{"formula": "AlCr2Fe", "sg": "Immm", "xc": "vdW-DF-C09", "mean density of states in a window of roughly ±0.4 eV centred on E_F [states/eV per atom]": 0.763}
{"formula": "C15 Co2Nb", "xc": "DFT (PBEsol)", "mean density of states in a window of roughly ±0.4 eV centred on E_F [states/eV per atom]": 1.523}
{"formula": "Zr3AlB", "sg": "Pm-3m", "xc": "OFR2", "mean density of states in a window of roughly ±0.4 eV centred on E_F [states/eV per atom]": 0.532}
{"formula": "TaV4Zr", "sg": "F-43m", "case": "superlattice with 1/1 periodicity", "xc": "DFT (PBEsol)", "mean density of states in a window of roughly ±0.4 eV centred on E_F [states/eV per atom]": 1.498, "VRH shear modulus G [GPa]": 16.55, "Young's modulus E in the Hill approximation [GPa]": 48.16, "maximum zone-centre vibrational frequency of the computational cell [1/cm]": 314.5, "polycrystalline Poisson's ratio ν (Hill average)": 0.455, "polycrystalline P-wave velocity [km/s]": 4.827}